Formula; Symmetry; System; Method; Remark; Result; lab value
K4CdAs2; R-3m; -; DFT-PBEsol; -; "elastic stiffness c44 4.92 GPa; Poisson's ratio from the Hill-averaged bulk and shear moduli 0.289; speed of sound (longitudinal, polycrystalline) 3.147 km/s; transverse elastic wave velocity in the polycrystal 1.715 km/s; Debye characteristic temperature from elastic data 170.3 K"; -
zirconia; -; slab model of the (100) surface, about 10 Å thick, with Se for the outermost O; revPBE; -; electron affinity (EA) 4.86 eV; -
TaNbAsP; Imm2; (010) face, 5.1 Å film; DFT-PBE; -; work function Φ 4.43 eV; -
GaAlNP; P3m1; -; DFT-PBEsol; -; volume 15.4 Å³/atom; -
FeB-type HfSi; Pnma; (100) surface, 13.7 Å film; DFT (LDA); doubtful: it includes the strain energy of another functional's geometry; E_surf 2.89 J/m²; -
fluorite-type CoSi2; Fm-3m; (111) surface, 12.3 Å film; DFT-PBEsol; -; work function Φ 5.08 eV; CoSi2 (Fm-3m): work function = 4.4 eV
ScInGaAlO6; R3; -; DFT-PBEsol; -; volume 10.6 Å³/atom; -
Ga5AlN6; Cm; Zn_Ga (site 3 of 5), 10% Zn; DFT-PBEsol; doubtful; "net μ_spin per cell 0.000 μ_B; maximum local spin moment 0.000 μ_B"; -